Computed values

r2SCAN-D4/SMD//B3LYP-D4 run on H₂O₂-mediated Mo–O bond scission in the MoO₃ model cluster MoO₂(OH)-OMoO₂OH in water without cleavage of the etchant's O–O bond, 3 further explicit waters, etchant at 1 mol/L, a path on which the metal first binds the new group (remark: this method missed its lab check; includes the metal's uptake of water; the metal may hold too few waters; forms with a further bridge, which can be much lower, were left out) finished: G_rel of intermediate 3 (bond intact, new non-H2O ligand on metal, zero at separated reactants, 25 °C) = -11.0 kJ/mol, Gibbs free energy change at 25 °C on going from the separated reactants to transition state 4 (breaking of the Mo-O bond) = 16.2 kJ/mol, ΔG of the product complex vs. separated reactants (25 °C) = -12.1 kJ/mol
LC-ωPBE-D3(BJ)/SMD//B3LYP-D4 run on reaction of the HF₂⁻ anion with Sn(OH)₃–OSn(OH)₃ (model compound for SnO₂) that cleaves the Sn–O linkage in water, 6 further explicit waters, etchant at 1 mol/L, a path on which the metal first binds the new group (remark: this method missed its lab check; includes the metal's uptake of water; the metal may hold too few waters; forms with a further bridge, which can be much lower, were left out) finished: G_rel of intermediate 3 (bond intact, new non-H2O ligand on metal, zero at separated reactants, 25 °C) = -104.5 kJ/mol, ΔG of the product complex vs. separated reactants (25 °C) = -145.6 kJ/mol
LC-ωPBE-D3(BJ)/SMD//B3LYP-D4 run on the aqueous cleavage of the Zr-O bond of Zr(OSiH3)2(OH)-OSiH3 (a cluster model of a silicate of Zr) by HF2⁻, 3 further explicit waters, etchant at 1 mol/L, a path on which the metal first binds the new group (remark: this method missed its lab check; includes the metal's uptake of water; the metal may hold too few waters; forms with a further bridge, which can be much lower, were left out) finished: G_rel of intermediate 3 (bond intact, new non-H2O ligand on metal, zero at separated reactants, 25 °C) = -69.6 kJ/mol, Gibbs free energy change at 25 °C on going from the separated reactants to transition state 4 (breaking of the Zr-O bond) = -36.4 kJ/mol, ΔG of the product complex vs. separated reactants (25 °C) = -67.1 kJ/mol
LC-ωPBE-D3(BJ)/SMD//B3LYP-D4 run on the aqueous cleavage of the Si-N bond of SiF3-NHSiH3 (a cluster model of silicon nitride) by acid hydrolysis with H3O⁺, 6 further explicit waters, etchant at 1 mol/L, associative path (remark: this method missed its lab check) finished: free energy of adduct intermediate IM3 with respect to the isolated reactants at 25 °C = -7.6 kJ/mol, ΔG of the product complex vs. separated reactants (25 °C) = -38.3 kJ/mol
ωB97M-V/C-PCM//B3LYP-D4 run on aqueous-phase Si–N bond scission by F⁻/NH₄⁺ in the SiN_x model cluster Si(NH₂)₂(OH)-N(SiH₃)₂, 3 further explicit waters, etchant at 1 mol/L, its parts already together, associative path (remark: this method missed its lab check) finished: free energy of adduct intermediate IM3 with respect to the isolated reactants at 25 °C = -25.8 kJ/mol, Gibbs free energy change at 25 °C from the separated reactants to transition state 4 (in which 2 H transfers occur) = 50.6 kJ/mol, free energy of the adduct INT4 relative to the isolated reactants at 25 °C = 34.7 kJ/mol, Gibbs free energy of the fifth transition state (Si–N bond cleavage) relative to the separated reactants at 25 °C = 37.2 kJ/mol, ΔG of the product complex vs. separated reactants (25 °C) = -35.1 kJ/mol
PBE0-D3(BJ)/SMD//B3LYP-D4 run on Si–O bond cleavage in the titanium silicate cluster model SiF₃–OTi(OH)₃ by F⁻ in aqueous solution, 3 further explicit waters, etchant at 1 mol/L, associative path (remark: this method missed its lab check; includes the metal's uptake of water; the metal may hold too few waters; forms with a further bridge, which can be much lower, were left out) finished: free energy of adduct intermediate IM3 with respect to the isolated reactants at 25 °C = 2.5 kJ/mol, Gibbs free energy change at 25 °C on going from the separated reactants to transition state 4 (breaking of the Si-O bond) = 43.5 kJ/mol, ΔG of the product complex vs. separated reactants (25 °C) = 3.1 kJ/mol
PBE0-D3(BJ)/SMD//B3LYP-D4 run on breaking of the Si-N bond of the SiN_x model cluster Si(NH₂)₂(OH)-NHSiH₃ by the H₃PO₄/H₃O⁺ pair in water, 3 further explicit waters, etchant at 1 mol/L, its parts already together, associative path (remark: this method missed its lab check) finished: free energy of adduct intermediate IM3 with respect to the isolated reactants at 25 °C = -70.1 kJ/mol